DFT results

| compound | system | theory | remark | enthalpy relative to the separated reactants at 298 K [kJ mol⁻¹] |
|---|---|---|---|---|
| product complex of the gas-phase ligand exchange Rh(acac)(cod) + SiH2Cl2 → Rh(cod)Cl + SiH2ClOC(CH3)(CHC(CH3)(O)) | singlet; acac: acetylacetonate, cod: 1,5-cyclooctadiene | PBE0-D3(BJ)//ωB97X-D3(BJ) | not checked against measurements | -43.0 |
| reactant complex of the gas-phase addition Ta((CH3)3CN)(N(CH3)2)3 + N2H4 → Ta((CH3)3CNH)(N(CH3)2)3(NH2NH) | singlet state | PBE0-D3(BJ)//ωB97X-D3(BJ) | not checked against measurements | -39.6 |
| reactant complex of the gas-phase oxygen transfer RhCl(PF3) + N2O → RhOCl(PF3) + N2 | spin multiplicity 3 | ωB97M-V//ωB97X-D3(BJ) | not checked against measurements | -25.1 |
| initial complex formed between InCl3 and N2H4 in the gas phase before protolytic cleavage to In(NH2NH)Cl2 and HCl | singlet state | PW6B95-D3(BJ)//ωB97X-D3(BJ) | not checked against measurements | -116.8 |
| pre-reaction complex for the gas-phase abstraction reaction AlH(CH3)2 + H → Al(CH3)2 + H2 | 2S+1 = 2 | PW6B95-D3(BJ)//ωB97X-D3(BJ) | not checked against measurements | -45.0 |
| the product complex of the gas-phase ligand exchange Nb(CH3)3Cl2 + AlH3 → NbH(CH3)3Cl + AlH2Cl | singlet | r²SCAN-D4//ωB97X-D3(BJ) | not checked against measurements | -119.5 |
| pre-reaction complex of the gas-phase ligand exchange CuCl + SiH2I2 → CuI + SiH2ClI | singlet state | r²SCAN-D4//ωB97X-D3(BJ) | not checked against measurements | -124.4 |
| the product complex of the gas-phase ligand exchange Ir(MeCp)(chd) + Al(CH3)3 → Ir(CH3)(chd) + Al(MeCp)(CH3)2 | singlet; chd: 1,3-cyclohexadiene | PBE0-D3(BJ)//ωB97X-D3(BJ) | not checked against measurements | 17.4 |
| intermediate minimum on the potential energy surface for the gas-phase oxidative addition RhCl(CO)2 + H2 → RhH2Cl(CO)2 | in the singlet state, with the new bonds and those yet to be cleaved | PW6B95-D3(BJ)//ωB97X-D3(BJ) | not checked against measurements | -37.8 |
| pre-reaction complex of the gas-phase ligand exchange YCl3 + Al(CH3)3 → Y(CH3)Cl2 + Al(CH3)2Cl | singlet state | PBE0-D3(BJ)//ωB97X-D3(BJ) | not checked against measurements | -79.7 |
| entrance complex for the AlCl2 + SiH3Cl abstraction channel of the gas-phase AlCl3 + SiH3 reaction | 2S+1 = 2 | r²SCAN-D4//ωB97X-D3(BJ) | not checked against measurements | -49.0 |
| the reactant complex of the gas-phase protolysis IrCl3 + CH3OH → Ir(CH3O)Cl2 + HCl | triplet | r²SCAN-D4//ωB97X-D3(BJ) | not checked against measurements; strong spin-orbit coupling is left out | -116.8 |
| product complex of the gas-phase ligand exchange Mo(CH2CHCH2)Cp(CO)2 + SiH2Cl2 → MoCpCl(CO)2 + SiH2ClCH2CHCH2 | singlet state | PW6B95-D3(BJ)//ωB97X-D3(BJ) | not checked against measurements | 17.5 |
| product complex of the gas-phase ligand exchange Cu(acac)2 + BH3 → CuH(acac) + BH2OC(CH3)(CHC(CH3)(O)) | doublet; acac: acetylacetonate | r²SCAN-D4//ωB97X-D3(BJ) | not checked against measurements | -84.5 |
| pre-reaction complex for MoO2Br2 + SiF(OSiH3)3 → MoO(OSi(OSiH3)3)Br2F in the gas phase | singlet; second reactant: a molecular model of a fluoride; surface modeled: silica | PW6B95-D3(BJ)//ωB97X-D3(BJ) | not checked against measurements | -32.9 |
| entrance complex for the TiCl3 + SiH3Cl abstraction channel of the gas-phase TiCl4 + SiH3 reaction | 2S+1 = 2 | r²SCAN-D4//ωB97X-D3(BJ) | not checked against measurements | -1.5 |
| intermediate of the gas-phase reaction Ru(C2H5)Cp(CO)2 + B(OH)(OSiH3)2 → Ru(OB(OSiH3)2)Cp(CO)2 + C2H6 | singlet, whose only reacting bonds are the old Ru-C and the new H-C; second reactant: a molecular model of boron's hydroxyl; surface modeled: silica | ωB97M-V//ωB97X-D3(BJ) | not checked against measurements | 136.1 |
| post-reaction complex of the gas-phase protolysis WCl5 + N2H4 → W(NH2NH)Cl4 + HCl | 2S+1 = 2 | PBE0-D3(BJ)//ωB97X-D3(BJ) | not checked against measurements; strong spin-orbit coupling is left out | -73.8 |
| entrance complex for the Zn(CH2)(CH3) + H2O abstraction channel of the gas-phase Zn(CH3)2 + OH reaction | 2S+1 = 2 | PW6B95-D3(BJ)//ωB97X-D3(BJ) | not checked against measurements | -129.7 |
| precomplex for the vapor-phase addition of MoOCl4 to cyclic OSiH2OSiH2 forming MoO(OSiH2OSiH2Cl)Cl3 | singlet; second reactant: a molecular model of a siloxane ring of two Si; surface modeled: silica | PW6B95-D3(BJ)//ωB97X-D3(BJ) | not checked against measurements | -77.6 |
| product complex of the gas-phase ligand exchange Al(CH3CH(CH3)O)(CH3)2 + Si2H6 → AlH(CH3)2 + CH3CH(CH3)OSiH2SiH3 | singlet state | r²SCAN-D4//ωB97X-D3(BJ) | not checked against measurements | -28.0 |
| prereaction complex for HN(CH3)2(g) + Si(O)(OSiH3)3(g) → CH3NHCH2(g) + Si(OH)(OSiH3)3(g) | doublet; second reactant: a molecular model of a non-bridging oxygen, which is an Si-O radical; surface modeled: silica | r²SCAN-D4//ωB97X-D3(BJ) | not checked against measurements | -96.5 |
| an intermediate of the gas-phase reaction SiCl3(CH2CH2CH3) + Si(NH2)4 → SiCl2(NH2)(CH2CH2CH3) + SiCl(NH2)3 | singlet, whose only reacting bonds are the old Si-N and the new Si-N, off the path; second reactant: a molecular model of an amino group; surface modeled: silicon nitride | PBE0-D3(BJ)//ωB97X-D3(BJ) | not checked against measurements | -8.0 |
| pre-reactive complex for the oxidative addition reaction PtCl2(CO) + SiH2Cl2 → PtH(SiHCl2)Cl2(CO) in the gas phase | singlet state | PBE0-D3(BJ)//ωB97X-D3(BJ) | not checked against measurements | -85.7 |
| product complex of the gas-phase reaction HN(CH3)2 + Si(OH)3(Si(OH)3) → SiH(OH)3 + Si(OH)3(N(CH3)2) | singlet; second reactant: a molecular model of an oxygen vacancy, which is an Si-Si bond; surface modeled: silica | ωB97M-V//ωB97X-D3(BJ) | not checked against measurements | -148.1 |
| reactant complex of the gas-phase reaction HfCp2Cl2 + Si(NH2)4 → Hf(NHSi(NH2)3)CpCl2 + CpH | singlet; second reactant: a molecular model of an amino group; surface modeled: silicon nitride | PBE0-D3(BJ)//ωB97X-D3(BJ) | not checked against measurements | -29.1 |
| reactant complex of the gas-phase oxidative addition Ir(MeCp) + SiH2Cl2 → Ir(SiH2Cl)(MeCp)Cl | spin multiplicity 3 | ωB97M-V//ωB97X-D3(BJ) | not checked against measurements; strong spin-orbit coupling is left out | -15.2 |
| the reactant complex of the gas-phase protolysis Ga(CH3)3 + N2H4 → Ga(NH2NH)(CH3)2 + CH4 | singlet | PW6B95-D3(BJ)//ωB97X-D3(BJ) | not checked against measurements | -69.4 |
| pre-reaction complex of the gas-phase ligand exchange Nb(CH3)3Cl2 + SiH2Cl2 → Nb(CH3)2Cl3 + SiH2ClCH3 | singlet state | PW6B95-D3(BJ)//ωB97X-D3(BJ) | not checked against measurements | -15.7 |
| pre-reactive complex for the oxidative addition reaction IrCl3 + SiH4 → IrH(SiH3)Cl3 in the gas phase | spin multiplicity 3 | r²SCAN-D4//ωB97X-D3(BJ) | not checked against measurements; strong spin-orbit coupling is left out | -4.1 |
| entrance complex for the MoO2Br + CH3Br abstraction channel of the gas-phase MoO2Br2 + CH3 reaction | 2S+1 = 2 | ωB97M-V//ωB97X-D3(BJ) | not checked against measurements | -7.0 |
| the reactant complex of the gas-phase abstraction Ru(Me-amd)2(CO)2 + H → Ru(CH3NC(CH3)NCH2)(Me-amd)(CO)2 + H2 | doublet; Me-amd: N,N'-dimethylacetamidinate | PBE0-D3(BJ)//ωB97X-D3(BJ) | not checked against measurements | -2.0 |